Formula	Space group	System	Method	N(E) within ~0.4 eV of E_F [states/eV per atom]
rhombohedral Au3Sc4Ge	R-3m, No. 166	neutral vacancy on the Au sublattice (next to 6 Au and 8 Sc), 32-atom cell	PBEsol	0.909